DFT results

r²SCAN+rVV10 predicts that the reaction Ru(tmm)(CO)3 → Ru(tmm)(CO)2* + CO* (Ru(tmm)(CO)3 = tricarbonyl(trimethylenemethane)ruthenium) at a full inhibitor layer of trimethoxy(propyl)silane (bound by Si(nPr)(OMe)3 → SiC6H15O3* + ½ H2; 1.9 per nm²) on clean Ru(0001) (1.57 nm² surface unit cell) (remark: the inhibitors move aside, over an unknown barrier) has a Bader charge of the reacting C atom at the transition state of 0.75 e.